trigonal Sc3GaB5Al3N12 (space group P31m)
functional: PBEsol
remark: doubtful: the cell and its end members may not have kept one structure
mixing energy relative to ScGa2AlN4 and ScB2AlN4 in the P3m1 structure: -5.720 meV atom⁻¹